{"formula": "BiLa₆As₃Te₂", "sg": "P-1", "case": "neutral tellurium-on-arsenic antisite defect (site 2 of 2), 36-atom cell", "xc": "DFT (LDA)", "mean density of states in a window of roughly ±0.4 eV centred on EF [states/eV per atom]": 0.378}
{"formula": "Nb₂Hf₂CN₂", "sg": "C2", "case": "boron dopant on a carbon site, 1 in 5", "xc": "OFR2", "mean density of states in a window of roughly ±0.4 eV centred on EF [states/eV per atom]": 0.438}
{"formula": "Pt₂CaO₄", "sg": "P4₂/mmc", "case": "antimony dopant on a platinum site, 1 in 8", "xc": "HSE03", "mean density of states in a window of roughly ±0.4 eV centred on EF [states/eV per atom]": 0.342}
{"formula": "Ga₃Pt₄Ba₂Sb", "sg": "C222", "case": "neutral antimony-on-platinum antisite defect (site 1 of 3), 30-atom cell", "xc": "r2SCAN+rVV10", "mean density of states in a window of roughly ±0.4 eV centred on EF [states/eV per atom]": 0.386}
{"formula": "Rh₃Ti₂Mg", "sg": "P4/mmm", "case": "palladium dopant on a rhodium site (next to 4 Mg, 6 Rh and 4 Ti), 1 in 12", "xc": "vdW-DF-cx", "mean density of states in a window of roughly ±0.4 eV centred on EF [states/eV per atom]": 0.847}
{"formula": "Y2Pt3PdGa4", "sg": "C222", "case": "Zn substituting for Ga (site 2 of 3), 1 in 12", "xc": "DFT-PBEsol", "mean density of states in a window of roughly ±0.4 eV centred on EF [states/eV per atom]": 0.528}
{"formula": "Mo₅Ta₄", "sg": "I4/mmm", "case": "hafnium dopant on a tantalum site, 1 in 12", "xc": "r2SCAN+SOC", "mean density of states in a window of roughly ±0.4 eV centred on EF [states/eV per atom]": 0.686}
{"formula": "InCo₄Se₈", "sg": "F-43m", "case": "neutral indium-on-cobalt antisite defect, 26-atom cell", "xc": "DFT (LDA)", "mean density of states in a window of roughly ±0.4 eV centred on EF [states/eV per atom]": 0.709}